Calculated properties

crystal; case; method; remark; initial-state Zn 1s binding-energy shift (relative to its element's mean in the defect-free film) [eV]; initial-state Zn 1s binding-energy shift (relative to the same atom without the defect) [eV]
amorphous In-Ga-Zn-O (In:Ga:Zn = 1:2:1); "Zn atom (bonded to 4 O; 3.12 Å from the defect) at an O vacancy with one H 3.9 Å away (charge -1; as H on metal; the missing O was bonded to 1 In and 2 Ga; the metals nearest to the vacant site are In at 1.4 Å, Ga at 1.7 Å, Zn at 2.2 Å, Ga at 2.8 Å and Zn at 3.6 Å)"; r2SCAN; "not checked against measurements; a learned potential made the glass; metals trap two of the electrons, and in HSE06 such forms are almost never as stable as charge +1; without the cell's charged background, about 0.2 eV higher per unit of positive charge; with the core hole its sign may differ"; -0.16; 0.30
a-InZnO (In:Zn = 1:5); "Zn atom (bonded to 4 O; 2.68 Å from the defect) at interstitial H (charge +1; as a hydroxyl; nearest metals Zn at 2.2 Å, Zn at 2.4 Å, Zn at 2.6 Å, Zn at 2.7 Å and In at 2.8 Å)"; r2SCAN; "not checked against measurements; a learned potential made the glass; without the cell's charged background, about 0.2 eV higher per unit of positive charge; with the core hole its sign may differ"; 0.03; -0.02
amorphous In-Ga-Zn-O (In:Ga:Zn = 1:3:6); "Zn atom (bonded to 3 O and 1 H; to 4 O without the defect; 1.93 Å from the defect) at an O vacancy holding two H (charge 0; as two H on metals; the missing O was bonded to 2 Ga and 1 Zn; nearest metals Ga at 1.8 Å, Ga at 1.9 Å, Zn at 2.5 Å, Ga at 2.6 Å and Zn at 3.2 Å)"; r2SCAN; "not checked against measurements; a learned potential made the glass; with the core hole its sign may differ"; 0.59; 0.73
a-GaZnO (Ga:Zn = 1:5); "Zn atom (bonded to 4 O; 3.03 Å from the defect) at interstitial H (charge -1; as a hydroxyl; nearest metals Zn at 2.4 Å, Zn at 2.5 Å, Zn at 2.6 Å, Zn at 2.6 Å and Zn at 2.8 Å)"; r2SCAN; "not checked against measurements; a learned potential made the glass; it may ionize in a larger cell; metals trap two of the electrons, and in HSE06 such forms are almost never as stable as charge +1; includes a lasting rearrangement of the glass; without the cell's charged background, about 0.2 eV higher per unit of positive charge; with the core hole its sign may differ"; 0.15; 0.18
amorphous In-Ga-Zn-O (In:Ga:Zn = 2:3:1); "Zn atom (bonded to 4 O; 2.00 Å from the defect) at an O vacancy (charge +2; the missing O was bonded to 2 In and 2 Zn; nearest metals In at 1.8 Å, Zn at 2.0 Å, Zn at 2.3 Å, In at 3.0 Å and Ga at 3.3 Å)"; r2SCAN; "not checked against measurements; a learned potential made the glass; without the cell's charged background, about 0.2 eV higher per unit of positive charge; with the core hole its sign may differ"; 0.21; -0.05
a-InZnO (In:Zn = 5:1); "Zn atom (bonded to 5 O; 2.87 Å from the defect) at an O vacancy with one H 3.7 Å away (charge -1; as H on metal; the missing O was bonded to 3 In; the metals nearest to the vacant site are In at 1.9 Å, In at 2.0 Å, In at 2.4 Å, In at 2.7 Å and Zn at 4.0 Å)"; r2SCAN; "not checked against measurements; a learned potential made the glass; the structure isn't a minimum in HSE06; it may ionize in a larger cell; metals trap two of the electrons, and in HSE06 such forms are almost never as stable as charge +1; without the cell's charged background, about 0.2 eV higher per unit of positive charge; with the core hole its sign may differ"; -0.07; 0.04
a-InZnO (In:Zn = 1:3); "Zn atom (bonded to 5 O; 3.57 Å from the defect) at an O vacancy (charge +2; the missing O was bonded to 1 In and 3 Zn; nearest metals Zn at 2.4 Å, In at 2.4 Å, Zn at 2.5 Å, Zn at 2.7 Å and Zn at 2.9 Å)"; r2SCAN; "not checked against measurements; a learned potential made the glass; without the cell's charged background, about 0.2 eV higher per unit of positive charge; with the core hole its sign may differ"; 0.40; 0.04
amorphous In-Ga-Zn-O (In:Ga:Zn = 1:3:2); "Zn atom (with a share of the trapped electrons; neighbours O at 1.99, 2.03 and 2.18 Å; nearest metal In at 2.72 Å; 1.41 Å from the defect) at an O vacancy (charge 0; the missing O was bonded to 2 In and 2 Zn; nearest metals Zn at 1.4 Å, In at 1.8 Å, Zn at 2.3 Å, In at 3.1 Å and Zn at 3.2 Å)"; r2SCAN; "not checked against measurements; a learned potential made the glass; with the core hole its sign may differ"; 0.87; 0.53